* stannite-type CuZn2InS4: r2SCAN shear modulus μ 31 GPa, modulus of elasticity in tension 83 GPa
* Sc3MgRu4 (Im-3m): r2SCAN shear modulus μ 56 GPa, modulus of elasticity in tension 149 GPa
* tetragonal TmAgTe2: r2SCAN shear modulus μ 24 GPa, modulus of elasticity in tension 61 GPa
* orthorhombic Ti3PbN (Cmcm): r2SCAN shear modulus μ 54 GPa, modulus of elasticity in tension 142 GPa
* rhombohedral HgCdTeSe (R3m): r²SCAN+rVV10 shear modulus μ 13 GPa, modulus of elasticity in tension 37 GPa
* Co2MnGe (Fm-3m): r2SCAN shear modulus μ 108 GPa, modulus of elasticity in tension 277 GPa
* orthorhombic CsGdCdTe3 (Cmcm): r²SCAN+rVV10 shear modulus μ 14 GPa, modulus of elasticity in tension 35 GPa
* rhombohedral Cu2TcBr6 (R-3): r2SCAN shear modulus μ 8 GPa, modulus of elasticity in tension 19 GPa
* monoclinic Th4OsBi3 (P2/c): r²SCAN+rVV10 shear modulus μ 32 GPa, modulus of elasticity in tension 83 GPa
* orthorhombic CaPdIn2 (Cmcm): r²SCAN+rVV10 shear modulus μ 30 GPa, modulus of elasticity in tension 80 GPa
* tetragonal Ag3Hg2In3Te8 (P-4): r2SCAN shear modulus μ 14 GPa, modulus of elasticity in tension 38 GPa
* orthorhombic Sc4O4TeS2 (Amm2): r2SCAN shear modulus μ 47 GPa, modulus of elasticity in tension 124 GPa